Simulation summary

## monoclinic Ag6Ni3Sb2 in C2/m, #12
DFT (PBEsol) results
theoretical band gap: 0.00 eV

## tetragonal SnMgCs2Te4(100) surface in I-42m, #121, thickness t = 13.6 Å
LAK results
E_vac − E_CBM: 3.57 eV

## NbAu2Ag, (110) film, about 8 Å thick
DFT (PBEsol) results
D(E) averaged from about 0.2 eV below to about 0.2 eV above EF: 0.847 states/eV per atom

## monoclinic Ti2STe3 in Pm, #6
r2SCAN+rVV10 results
D(E) averaged from about 0.2 eV below to about 0.2 eV above EF: 0.326 states/eV per atom

## rhombohedral Sn3TiS8 in R-3m, #166, Ti_i[0] center, 24-atom host supercell, chemical potentials taken from the elemental phases
DFT (PBEsol) results
remark: doubtful: a label or description may not fit the structure that was computed
energy of formation: -3.55 eV

## hexagonal Al6Zn2Ni in P-62m, #189
r2SCAN+rVV10 results
V/N: 14.9 Å^3/atom

## triclinic Hg3Cd5Se6Te2 in P1, #1
r2SCAN meta-GGA results
lattice parameter a: 4.433 Å
cell length b: 9.855 Å
length of lattice vector c: 11.71 Å

## monoclinic Pd2Pt3Ba8(110) surface in C2/m, #12, thickness t = 7.6 Å
r2SCAN+rVV10+SOC results
remark: doubtful: it includes the strain energy of another functional's geometry
specific surface energy: 0.54 J/m^2

## tetragonal RhIr4Nb5(101) surface in P4/mmm, #123, thickness t = 11.2 Å
HSE06 hybrid DFT results
work function Φ: 4.08 eV

## trigonal HfGa2CdO6 in P-3m1, #164
MACE-MPA-0 (machine-learned potential) results
c44: 64.04 GPa
polycrystalline Poisson's ratio ν (Hill average): 0.344
polycrystalline longitudinal sound velocity: 5.700 km s⁻¹
polycrystalline transverse sound velocity: 2.780 km s⁻¹
Debye temperature ΘD from the average sound velocity: 405.0 K

## tetragonal Pd2TiSc(110) surface in P4/mmm, #123, thickness t = 4.5 Å
SOGGA results
remark: doubtful
D(E) averaged from about 0.2 eV below to about 0.2 eV above EF: 1.151 states/eV per atom

## orthorhombic CrV5(100) surface in Cmmm, #65, thickness t = 6.2 Å
r2SCAN meta-GGA results
specific surface energy: 2.89 J/m^2

## cubic ZnMnCs2F6 in Fm-3m, #225, In_Zn center, site fraction 1/4
WC results
theoretical maximum gap around the Fermi energy: 1.321 eV
theoretical occupied-unoccupied gap: 0.269 eV

## tetragonal BiNiO4 in I41md, #109
HISS results
largest atomic spin magnetic moment: 1.071 μB

## IrPt2Zn in Cmmm, neutral Zn-on-Pt antisite, 32-atom cell, from the pure elements
r2SCAN meta-GGA results
energy of formation: -0.01 eV

## triclinic GaBiSe3 in P-1, #2, V_Se[0] center (next to 3 Bi), 30-atom host supercell, chemical potentials taken from the elemental phases
r2SCAN meta-GGA results
remark: doubtful: it includes the strain energy of another functional's geometry
energy of formation: 1.36 eV

## monoclinic Sc2Sb2Se3Te3 in Cm, #8, isolated sheet, 2-layer-thick film
r2SCAN+D3(BJ) results
remark: doubtful
ionization potential (IP): 4.13 eV

## Pd14SnSb in P4/mmm, neutral Sn-on-Pd antisite (site 4 of 5), 32-atom cell, from the pure elements
DFT-LDA results
remark: doubtful: it includes the strain energy of another functional's geometry
energy of formation: -2.49 eV

## Sc3Ga4AlAs8 in Pm
PET-OMat-S (machine-learned potential) results
Debye temperature ΘD from the average sound velocity: 221.4 K

## tetragonal CrPdO4(110) surface in I41md, #109, thickness t = 8.9 Å
DFT-LDA results
work function Φ: 6.47 eV

## TiCoGe, (10-10) film, about 10 Å thick (on the ordered crystal's own axes), with Mo for the outermost Co
vdW-DF-C09 results
work function Φ: 4.11 eV

## Al2NiRh, thin (110)-oriented layer, thickness ≈ 12 Å
SOGGA results
D(E) averaged from about 0.2 eV below to about 0.2 eV above EF: 0.517 states/eV per atom

## hexagonal ZnPtSr in P63/mmc, #194
AM05 results
minimum optical phonon frequency ω_min at the Γ point (imaginary modes negative): 62.49 cm-1

## orthorhombic GaInAs2 in Pmm2, #25, Al_In center (site 1 of 2), site fraction 1/6
r2SCAN meta-GGA results
substitutional energy: -0.54 eV